DFT results

Q: What does r2SCAN give for the (111) surface of Cs2InSbCl6 in Fm-3m?
A: The ionization potential is 4.69 eV.

Q: What does r²SCAN+rVV10 give for the (0001) surface of Sb3Te2S in P-3m1?
A: The ionization potential is 4.55 eV.